First-principles data

1. LiCrSSe [R3m], neutral S-on-Se antisite, 28-atom cell: RPBE net spin moment of the cell 21 μB, largest spin moment on one atom 2.977 μB
2. monoclinic Pt3SnS3Se3Te2 [#6]: r²SCAN calculated band gap 0.00 eV
3. Al2NP [R3m], (11-20) surface, 5.2 Å film: GGA-PBE calculated smallest direct gap 0.828 eV
4. PbBr2 [P3m1], neutral Pb interstitial, 36-atom cell: r2SCAN+rVV10 largest shift of a host atom 1.217 Å
5. trigonal Hf3CN2 [#164]: PET-OMat-S (machine-learned potential) formation energy -1.59 eV/atom
6. TaNbO5 [C2/m]: r²SCAN formation energy -3.01 eV/atom
7. Ti2HfCN2 [P3m1], neutral Hf vacancy, 24-atom cell: GGA-PBE density of states within about 0.4 eV of the Fermi level 0.272 states/eV per atom
8. SrZn2Ag [P4/mmm], (110) surface, 12.1 Å film: r²SCAN density of states within about 0.2 eV of the Fermi level 0.480 states/eV per atom
9. trigonal AlAg(10-10) surface [#164], d_slab = 10.3 Å: WC work function 4.27 eV
10. Ba2ZrPbO6 [P4/mmm]: LDA volume 14.8 Å³/atom
11. monoclinic SnPbTl2Te4 [#12]: LDA density of states within about 0.2 eV of the Fermi level 0.601 states/eV per atom
12. Na3PSe4 [P-421c], (100) surface, 11.1 Å film: GGA-PBE surface energy 0.21 J/m2
13. rhombohedral FeGa3O6 [#146]: PET-OMat-S (machine-learned potential) energy of mixing from Fe2O3 and Ga2O3 in the R-3c structure -5.078 meV/atom
14. trigonal SnSi2CGe2 [#156], substitutional P impurity at the C site (P(C)), sublattice concentration 1/4: r²SCAN lattice constant a 3.867 Å, lattice constant c 9.389 Å, mean distance from the doped site to its nearest neighbour 2.259 Å, change in volume per atom 4.119 %
15. monoclinic SiGeN2O [#9]: HSE06@PBE calculated band gap 5.49 eV
16. 4H-SiC(10-10) surface [#186], 10.7 Å film with H-terminated surfaces: MS2 (remark: doubtful: it includes the strain energy of another functional's geometry) surface energy relative to the bulk and H2 molecules -0.136 J/m²